Calculated properties

TiNbSn2 [C2] by r²SCAN => computed bandgap energy 0.0 eV
Mg3FeInN4 [Pc] by r²SCAN => computed bandgap energy 0.6 eV
Nb2V4O9 [P-3c1] by HSE => computed bandgap energy 1.4 eV
SnIrO4 [P2/m] by r²SCAN+rVV10 => computed bandgap energy 0.0 eV